{"compound": "1T-ZrS2", "space_group": "P-3m1", "method": "r²SCAN+rVV10 with HSE06 band edges", "n-type pinning energy below the conduction band minimum [eV]": -0.73}
{"compound": "β-TeO2", "space_group": "Pbca", "method": "r²SCAN+rVV10 with HSE06 band edges", "n-type pinning energy below the conduction band minimum [eV]": 0.41}
{"compound": "Cs2 In1 P2 Rb1", "space_group": "Ibam", "method": "r²SCAN+rVV10 with HSE06 band edges", "n-type pinning energy below the conduction band minimum [eV]": -0.19}
{"compound": "tetragonal zircon BiVO4", "space_group": "I41/amd", "method": "r²SCAN with HSE06 band edges", "n-type pinning energy below the conduction band minimum [eV]": 0.57}
{"compound": "Rb2 S4 Sr1 Th1", "space_group": "P2/m", "method": "r²SCAN+rVV10 with HSE06 band edges", "n-type pinning energy below the conduction band minimum [eV]": -0.14}
{"compound": "CdSO4·H2O", "space_group": "P21/c", "method": "r²SCAN with HSE06 band edges", "remark": "only lower bounds", "n-type pinning energy below the conduction band minimum [eV]": 1.44}
{"compound": "B1 Se3 Tl3", "space_group": "P21/m", "method": "r²SCAN+rVV10 with HSE06 band edges", "n-type pinning energy below the conduction band minimum [eV]": 0.39}
{"compound": "C8H6Cl2O4", "space_group": "Pnma", "method": "r²SCAN+rVV10 with HSE06 band edges", "n-type pinning energy below the conduction band minimum [eV]": -0.41}
{"compound": "SrCa(CO3)2", "space_group": "Pmc21", "method": "r²SCAN with HSE06 band edges", "remark": "only lower bounds", "n-type pinning energy below the conduction band minimum [eV]": 2.01}
{"compound": "CaC2O4", "space_group": "Pmna", "method": "r²SCAN with HSE06 band edges", "remark": "only lower bounds", "n-type pinning energy below the conduction band minimum [eV]": 0.33}
{"compound": "Al1 Cu1 P2 Se6", "space_group": "R3", "method": "r²SCAN+rVV10 with HSE06 band edges", "n-type pinning energy below the conduction band minimum [eV]": 1.25}
{"compound": "Hg2 Mg1 S3", "space_group": "Imm2", "method": "r²SCAN+rVV10 with HSE06 band edges", "n-type pinning energy below the conduction band minimum [eV]": -0.37}
{"compound": "Br2 Zn1", "space_group": "I41/acd", "method": "r²SCAN+rVV10 with HSE06 band edges", "remark": "only lower bounds", "n-type pinning energy below the conduction band minimum [eV]": 0.38}
{"compound": "δ-BiB3O6", "method": "r²SCAN with HSE06 band edges", "n-type pinning energy below the conduction band minimum [eV]": 1.41}
{"compound": "wadeite (K2ZrSi3O9)", "method": "r²SCAN with HSE06 band edges", "n-type pinning energy below the conduction band minimum [eV]": 0.88}
{"compound": "calcite-type InBO3", "space_group": "R-3c", "method": "r²SCAN with HSE06 band edges", "n-type pinning energy below the conduction band minimum [eV]": -0.68}